Simulation summary

## gas-phase dissociation RhCp(thf) → Rh(thf) + Cp, thf: tetrahydrofuran
PBE0-D3(BJ)//ωB97X-D3(BJ) results
remark: not checked against measurements; a ground state's spin is unsure
bond dissociation energy D_0: 3.47 eV

## pristine iridium (111) substrate, C atom (in CH3N; bonded to 3 H and N) of the adsorbed product of the step NMe2* → NMe* + CH3* (earlier: NMe2 is adsorbed alone), coverage 0.98 per nm²
r2SCAN on r2SCAN+rVV10 geometries results
remark: the product may have lower forms
ground-state Bader charge of C: 0.33 e
net Bader charge of the core-ionized carbon atom, core-hole charge included: -0.75 e
core-hole-induced increase in the adsorbate's Bader electron count (overestimates CT): 0.61

## gaseous ZnH(tBu), name: (tert-butyl)hydridozinc
r2SCAN-D4//ωB97X-D3(BJ) results
remark: not checked against measurements; the ion is at best metastable
EA (adiabatic): -0.17 eV
negative-ion vertical detachment energy: 0.48 eV

## aqueous conversion of [Zr(NCS)(OH)3(H2O)2] (distorted octahedral, singlet, ligand bound by 1 N) to [Zr(NCS)(OH)3(H2O)3] (capped octahedral, singlet, ligand bound by 1 N), balanced by liquid water; ligand, in any protonation state: thiocyanate
PBE0-D3(BJ)/SMD//B3LYP-D4 with no outer waters results
remark: not checked against measurements
change in standard Gibbs free energy at 25 °C: 36.7 kJ mol⁻¹